DFT results

Calculations on Sr2AuGa3Sn4 (space group P-4m2) with r2SCAN yield an average interband ε₂ between 800 and 2500 nm of 23.